Computed values

r2SCAN molecular dynamics predicts that the recoil ejection of SiH from the surface of H-terminated Si(111) (one H per surface Si atom) (kick along the outward normal to the group SiH as a whole, which has 3 Si-Si bonds to the surface and whose Si lies 1.50 Å below the highest atom, 1.15 nm² cell at 0 K, one trajectory after a recoil of 8.74 eV) has a SiH displacement along the outward normal at t = 110.43 fs of 3.51 Å.
LAK on r2SCAN geometries predicts that a Ga atom (bonded to 6 O; 3.73 Å from the defect) at interstitial H (charge -1; as H on metal; nearest metals Ga at 1.6 Å, Ga at 1.7 Å, Ga at 2.9 Å, Ga at 3.1 Å and Ga at 3.2 Å) in amorphous 1:4:1 indium-gallium-zinc oxide (remark: such values missed their lab check; a learned potential made the glass; usually not the lowest form at this charge; the sign means little, as η is near 1) has a quadrupole interaction constant C_Q of the ⁷¹Ga nucleus of -12.7 MHz.